First-principles data

The etch step *RhF2 + *F → RhF3(g) (the Rh is an adatom, and takes F from the terrace) on Rh(111) with 9.1 F per nm² on its terrace (0.99 nm² cell) was studied in transition-state theory on RPBE//r²SCAN+rVV10 (remark: not checked against measurements; a higher saddle may lie on the way; its electronic state is in doubt; r2SCAN+rVV10's magnetism here may be an artefact; the products lie above the transition state), where its log10 of the rate constant for crossing the barrier (in s⁻¹) at 25 °C equals 10.8, its log10 of the rate constant for crossing the barrier (in s⁻¹) at 250 °C equals 11.5 and its log10 of the rate constant for crossing the barrier (in s⁻¹) at 600 °C equals 11.8.

the reaction CpH* → (Cp)* + H* on Al-terminated RuAl(100) was studied in harmonic transition-state theory on optB88-vdW//rev-vdW-DF2 (remark: the same calculation in rev-vdW-DF2 missed its lab check on barriers), where its log10 of the forward rate constant in s⁻¹ at 200 °C equals 6.4, its log10 of the forward rate constant in s⁻¹ at 300 °C equals 7.7, its log10 of the forward rate constant in s⁻¹ at 400 °C equals 8.6, its log10 of the reverse rate constant in s⁻¹ at 300 °C, per site at unit coverages equals 5.2 and its log10 γ at 300 °C, γ = reaction probability per gas-surface collision equals 0.0.

The reaction B-O + H2 → B-H + H-O of one molecule with one B-O bond in B- and P-doped silica glass with B:P:Si = 3:2:14 (simulated as Si₂₈B₆P₄O₇₅) (at one 1.35 Å bond picked for a low transition state, with the attacked B bonded to 3 O, and the leaving O to 1 B and 1 Si at an angle of 134° to the bond) was studied in r²SCAN+rVV10 (remark: this method missed its lab check on reaction energies; the glass is a bond-switching model; the attacked bond doesn't fully break), where its ΔrG at 25 °C and gas partial pressures of 1 bar each equals 1.12 eV, its ΔrG at 400 °C and gas partial pressures of 1 bar each equals 1.65 eV and its ΔrG at 900 °C and gas partial pressures of 1 bar each equals 2.37 eV.

Within r²SCAN, the nearest metal to an H on metal at an O vacancy holding one H (charge +1) in amorphous Ga-Zn oxide (Ga:Zn = 2:1) (remark: such values missed their lab check; a learned potential made the glass; some sites include a lasting rearrangement of the glass) is found to have a magnitude of the ⁷¹Ga quadrupole coupling constant C_Q, averaged over 6 sites where the metal is Ga of 18.9 MHz, an absolute ⁷¹Ga C_Q (lowest of 6 sites where that metal is Ga) of 14.2 MHz, an absolute ⁷¹Ga C_Q (highest of 6 sites where that metal is Ga) of 21.2 MHz and a 1σ width of the distribution of ⁷¹Ga quadrupolar coupling magnitudes C_Q over 6 sites where that atom is gallium of 2.8 MHz.

Within r²SCAN+rVV10, layered hexagonal (held flat) AlN with Gd on 16.7% of the cation sites (clamped to the wurtzite phase's (0001) plane at +3% biaxial strain, one quasi-random Al40Gd8N48 cell) is found to have a mean Bader net atomic charge on aluminum of 2.50 e, a mean Bader net atomic charge on gadolinium of 1.86 e and a mean Bader net atomic charge on nitrogen of -2.40 e.

Within r²SCAN, Y,Sc-codoped polar orthorhombic (Pca2_1) Hf₀.₅Zr₀.₅O₂ with Y on 6.25% and Sc on 6.25% of the cation sites and compensating vacancies on 3.12% of the O sites (stress-free, one quasi-random Hf14Zr14Y2Sc2O62 cell) (remark: not checked against measurements; the polar phase is strongly distorted) is found to have a mean high-frequency relative permittivity of 4.75.

Within HSE06 + a hydrogenic model with r²SCAN's band mass, substitutional Li on the Sn site (Li_Sn) in alpha-SnO (P4/nmm, #129) (remark: an unsure finite-size correction; this method missed its lab check) is found to have an acceptor ionization energy (0/-1) of 0.11 eV and a (0/-1) acceptor level below the conduction band of 0.23 eV.

thermal atomic layer deposition of Ir on Ir(111) from IrCl(CO)₃ and B₂H₆, with IrCl(CO)₃ dosed first (doses: 10 Pa for 2 s then 100 Pa for 10 s, with 5 s purges) was studied in a mean-field microkinetic model on r²SCAN+rVV10//rev-vdW-DF2 (worse than guessing on published processes) (remark: this model missed its lab check; the model has no sink for the precursor's carbon, so any that stays limits growth; saturation is unsure, as dense layers rebuild the surface; unlimited, CVD-like growth from an endless supply of gas), where its net Ir growth per cycle at 300 °C equals 75 atoms/nm² and its net Ir growth per cycle at 400 °C equals 270 atoms/nm².

an isolated pair of neutral Xe atoms (lowest electronic state found, classical scattering by the repulsive part of the potential, by centre-of-mass energy) was studied in scalar-relativistic LDA (remark: the same calculation in r2SCAN missed its lab check on noble gases' repulsion below 80 eV), where its momentum-transfer cross section at 100 eV equals 6.94 Å², its momentum-transfer cross section at 300 eV equals 4.11 Å², its momentum-transfer cross section at 1000 eV equals 2.20 Å² and its momentum-transfer cross section at 3000 eV equals 1.15 Å².

MoSe₂ (2H polytype, P63/mmc) containing 3.2×10²⁰ As atoms per cm³ on 1% of its Se lattice sites (bulk layered crystal, periodic array of neutral dopants, at the undoped r2SCAN+rVV10 lattice, no spin-orbit coupling) was studied in LAK on r²SCAN+rVV10 geometries (remark: not checked against measurements), where its Fermi level position below the valence band maximum equals 0.160 eV and its conduction band edge energy measured from the Fermi level equals 1.192 eV.

An O atom (neighbours Zn at 1.96 Å (which has 4 O), In at 2.17 Å (4 O), In at 2.18 Å (6 O), In at 2.22 Å (5 O); 2.86 Å from the defect) at an O vacancy holding one H (charge +1; as H on metal; the missing O was bonded to 2 In and 2 Zn; nearest metals Zn at 1.9 Å, In at 2.1 Å, In at 2.5 Å, Zn at 3.0 Å and Ga at 3.4 Å) in amorphous In-Ga-Zn oxide (In:Ga:Zn = 1:1:2) was studied in r²SCAN (remark: not checked against measurements; a learned potential made the glass; without the cell's charged background, about 0.2 eV higher per unit of positive charge; with the core hole its sign may differ), where its O 1s binding energy shift without final-state effects, relative to the O average in the defect-free film equals 0.57 eV and its initial-state oxygen 1s core-electron binding energy minus that of the same atom without the defect equals 0.32 eV.

Within HSE06 + Boltzmann transport with a constant mean free path, YOsB₄ (Pbam, #55) (r2SCAN structure, axes c < a < b) (remark: the same calculation in r2SCAN missed its lab check) is found to have an apparent charge-carrier density from the modulus of the mean Hall constant at 295 K of 0.647 ×10²² cm⁻³ and a carrier Hall mobility normalised to a mean free path of 1 nm at 295 K of 2.84 cm² V⁻¹ s⁻¹.

Within B2GP-PLYP-D3(BJ)//ωB97X-D3(BJ), dissociative electron ionisation of an isolated AlF(OH) molecule into Al(OH)⁺, atomic fluorine and 2 outgoing electrons (remark: not checked against measurements) is found to have a thermodynamic threshold (T = 0 K) of 13.50 eV.

YPdSn (Pnma) (r2SCAN structure, axes b < a < c) was studied in r²SCAN + spin-orbit coupling, where its average Fermi velocity equals 5.56 ×10⁵ m/s.

Within rev-vdW-DF2, Co(CH₂CHCH₂)(ads) → Co(CH₂CHCH)(ads) + H(ads) on CoSi(100) with mixed Co/Si termination (remark: this method puts whole depositions too far uphill) is found to have a surface reaction energy ΔE, each adsorbate in its own cell of 0.50 eV.

Within r²SCAN+rVV10//rev-vdW-DF2, the surface reaction hfac(ads) + NH₃(ads) → Hhfac(ads) + NH₂(ads) on Ru(0001) (Hhfac: hexafluoroacetylacetone (enol), hfac: hexafluoroacetylacetonate) (remark: the same calculation in rev-vdW-DF2 missed its lab check; a lower minimum lies just before the saddle) is found to have a barrier height from the separately adsorbed reactants of 0.88 eV.

the aqueous oxidation of the Ge-Si bond of GeH-Si at a corner of a ten-atom cage cut from silicon and capped with H, as on a (111) face, with Si elsewhere (a cluster model of SiGe) by H2O2 (3 further explicit waters, etchant at 1 mol/L, multistep oxidation) was studied in ωB97M-V/C-PCM//B3LYP-D4 (remark: this method missed its lab check; ωB97M-V's barriers for Ge and SiGe are far above those from measured etch rates), where its overall free-energy barrier ΔG‡ (25 °C, largest climb from the reactants or any earlier minimum) equals 137.3 kJ mol⁻¹ and its log10 k (Eyring, per bond, k in s⁻¹, 25 °C, 1 M etchant) equals -11.3.

one Li atom on free-standing intact monolayer h-BN under 4% biaxial tension was studied in RPBE on r²SCAN+rVV10 geometries (remark: not checked against measurements), where its trans-sheet penetration energy barrier measured from the as-landed position equals 5.34 eV.

gaseous HfCp2Cl (name: chlorobis(cyclopentadienyl)hafnium) was studied in binary-encounter-Bethe (BEB) theory on Hartree-Fock orbitals with an ωB97M-V threshold (remark: not checked against measurements; Hartree-Fock's electronic state may differ from DFT's), where its ionization rate constant Kiz for Maxwellian electrons at Te = 2 eV equals 2e-15 m³/s, its ionization rate constant Kiz for Maxwellian electrons at Te = 3 eV equals 1e-14 m³/s, its ionization rate constant Kiz for Maxwellian electrons at Te = 5 eV equals 5e-14 m³/s and its ionization rate constant Kiz for Maxwellian electrons at Te = 10 eV equals 2.2e-13 m³/s.

the reaction Mo(CH2CHCHCH2)3(g) + 3 CH3CH(CH3)OH(g) → Mo(s) + 3 CH3C(CH3)O(g) + 6 C2H4(g) was studied in CCSD(T) with measured sublimation enthalpies, where its ΔH(298 K) of reaction equals 1.36 eV.

gaseous BMe2 (name: dimethylboron) was studied in B2GP-PLYP-D3(BJ)//ωB97X-D3(BJ) (remark: not checked against measurements), where its vertical ionization potential equals 7.27 eV, its AEA equals -0.04 eV and its negative-ion vertical detachment energy equals 0.19 eV.

gaseous SeI2 (name: selenium diiodide) was studied in CCSD(T)//ωB97X-D3(BJ) (remark: not checked against measurements), where its vertical ionization potential equals 8.48 eV, its first adiabatic ionization energy equals 8.52 eV and its AEA equals 2.42 eV.

Within transition-state theory on ωB97M-V//r²SCAN+rVV10, the reaction C2H2(g) → C2H2* (addition to dangling bonds; one C atom bonds to the bare site) at a bare Si atom at a step's edge on otherwise hydrogen-covered (0001̄) face of 4H-SiC with bilayer steps (a neighbouring Si bears H, 2.62 nm² cell) (remark: r2SCAN+rVV10 missed its lab check on barriers; a lower path may exist) is found to have a log10 r (r in s⁻¹ per free site), from the gas phase at 1 Torr and 1100 °C of 4.2, a log10 r (r in s⁻¹ per free site), from the gas phase at 1 Torr and 1350 °C of 4.3 and a log10 r (r in s⁻¹ per free site), from the gas phase at 1 Torr and 1600 °C of 4.3.

Mo diffusion via vacancies in TiSi₂ (Fddd, #70) (on Ti's site, paired with a vacancy of Ti, axes a < b < c) was studied in optB86b-vdW on r²SCAN geometries (remark: the same calculation in r2SCAN missed its lab check), where its activation energy of diffusion at a fixed vacancy concentration equals 4.86 eV.